{"compound": "monoclinic PRuSe", "space_group": "#14", "system": "ruthenium-99 Mössbauer spectra", "method": "r2SCAN", "Ru isomer shift δ (vs. Ru metal) [mm/s]": -0.34, "nuclear quadrupole coupling constant of ruthenium [mm/s]": -0.68, "electric field gradient Vzz at Ru [×10²¹ V/m²]": -8.82, "ruthenium electric field gradient (EFG) asymmetry parameter": 0.23}